DFT results

With r²SCAN+D3(BJ), we obtain for Ti2W3C5 (space group Amm2, no. 38) a density of electronic states g(E) within roughly 0.2 eV on either side of the Fermi level of 0.641 states/eV per atom.

With r2SCAN, we obtain for YW2Si2C (space group P4/mmm, no. 123) a basal-plane resistivity due to electron-phonon scattering at 300 K of 41.01 micro-ohm cm, a phonon-limited resistivity along the c axis at 300 K of 47.63 micro-ohm cm, an electron-phonon coupling constant λ of 0.718 and an electron mean free path at 300 K of 3.868 nm.

With TASK, we obtain for TiP2O6F2 (space group P-3m1, no. 164) ((0001) biaxial strain, ε = +1.5%) a computed direct gap E_g,dir of 3.285 eV.

With PBEsol, we obtain for ScAlTa2O8 (space group P2/m, no. 10) (remark: doubtful: two programs disagree under PBEsol) a mean phonon thermal conductivity κ_ph at a temperature of 300 K of 10.12 W/mK and a directionally averaged lattice thermal conductivity at 300 K without isotope scattering of 10.12 W/mK.

With HSE12s, we obtain for LiAgIn2Se2S2 (space group C2, no. 5) a computed band gap of 2.17 eV.

Calculations on CdHg3ZnSTe4 (space group Cm, no. 8) with Stillinger-Weber (force field) yield a transverse sound velocity v_t of the polycrystalline aggregate of 1.571 km s⁻¹ and a Θ_D (elastic) of 167.8 K.

Calculations on K2PtS2 (space group Cmc21) (at 4 GPa) with PBEsol (remark: without LO-TO splitting) yield a highest-frequency Γ mode without LO–TO splitting of 373 1/cm.

Calculations on Ag2GaBS4 (space group I-4, no. 82) with r²SCAN+D3(BJ) yield a computed band gap of 2.19 eV.

Calculations on NbMo2Si6 (space group C222, no. 21) ((001) biaxial strain, ε = +1%) with PBEsol yield a V/N of 13.8 Å3/atom.

Calculations on Ta2RuN (space group P-6m2, no. 187) with r2SCAN yield a V/N of 13.5 Å3/atom.

Calculations on La3Ge (space group Pm-3m) (on the lattice of La3Sn) with r2SCAN (remark: doubtful) yield an average Fermi velocity of 3.499 10⁵ m/s.

Calculations on Ca2Br7Cl (space group P1, no. 1) with PBEsol yield a v_L (polycrystal) of 2.623 km s⁻¹, a transverse sound velocity v_t of the polycrystalline aggregate of 1.456 km s⁻¹ and a Θ_D (elastic) of 155.2 K.